Simulation summary

Crystal  Space group  System  Theory  Calculated band-gap energy [eV]
AlFeOsTi  F$\bar{4}$3m, No. 216  (001) in-plane biaxial strain of +3.6%, no out-of-plane cell relaxation  HSE06  0.00
ZrS$_{2}$I$_{2}$  P$\bar{1}$, No. 2  biaxial ε$_{∥}$ = +1.5%, (001) plane  TASK  1.91